Q: What does PBEsol give for BiSc$_{2}$Sb$_{5}$S$_{12}$ (P1, No. 1)?
A: The mean atomic volume is 25.0 Å³/atom.

Q: What does PBEsol give for CoCaGeSi$_{2}$ (I4mm, No. 107)?
A: The mean atomic volume is 16.1 Å³/atom.

Task: estimate the r2SCAN result for Sn$_{3}$TiO$_{8}$ (C222, No. 21).
Answer: frequency of the highest optical mode at Γ in the computed cell 789.3 cm-1 and ΔH$_{mix}$ relative to TiO$_{2}$ (I41/amd) and SnO$_{2}$ (I41/amd) 16.95 meV per atom

Q: What does MGGAC give for ZnIn2SnSb4 (I-42m)?
A: The m$_{h}$* (harmonic average over directions) is 0.138 m0.

Q: What does PBEsol give for ordered Mg$_{0.2}$Cd$_{0.8}$Se (R3m, No. 160) ((0001) plane strained biaxially by -1.2%)?
A: The lowest zone-center optical phonon frequency (negative if imaginary) is 23.37 cm-1.

Task: estimate the LDA result for VRh (P2/m) (+2% biaxial strain in the (001) plane).
Answer: DOS within ~0.2 eV of E$_{F}$ 0.764 states/eV per atom, energy relative to the unstrained structure 15.45 meV per atom and mean in-plane stress (negative in compression) 8.679 GPa

Q: What does LDA give for CuAsS (P-3m1, No. 164)?
A: The lowest zone-center optical phonon frequency (negative if imaginary) is 52.75 cm-1.

Q: What does HSE12 give for Al$_{6}$Ga$_{2}$Mn (P-62m, No. 189) (remark: doubtful)?
A: The DOS within ~0.2 eV of E$_{F}$ is 0.205 states/eV per atom.

Q: What does r2SCAN give for GaZnMg$_{6}$ (Pm-3, No. 200)?
A: The room-temperature resistivity is 16.5 micro-ohm cm.

Task: estimate the LDA result for H$_{2}$AlI$_{5}$ (P1, No. 1).
Answer: bulk modulus B$_{0}$ 11 GPa

Q: What does r2SCAN+SOC give for ZnCuRhMg (Pmmm, No. 47)?
A: The DOS within ~0.2 eV of E$_{F}$ is 0.263 states/eV per atom and the ⟨v$_{F}$⟩ is 6.930 10⁵ m/s.

Task: estimate the PBEsol result for Li4CaSb2 (R-3m).
Answer: mean atomic volume 21.2 Å³/atom

Task: estimate the SevenNet-0 (machine-learned potential) result for ordered Ba$_{1.5}$Sr$_{0.5}$Ag$_{2}$Se$_{3}$ (Cm, No. 8).
Answer: mean atomic volume 28.6 Å³/atom

Task: estimate the MS-PBEl result for gamma′-PdFe$_{3}$N.
Answer: mean atomic volume 11.3 Å³/atom

Task: estimate the PET-OMat-S (machine-learned potential) result for InPdHf$_{4}$ (P2/m, No. 10).
Answer: frequency of the highest optical mode at Γ in the computed cell 185.0 cm-1

Q: What does HSE06 give for CaFe2Si2 (Fmmm)?
A: The DOS within ~0.4 eV of E$_{F}$ is 0.401 states/eV per atom, the spin polarization around the Fermi energy is -18.29 % and the maximum local spin moment is 3.041 μB.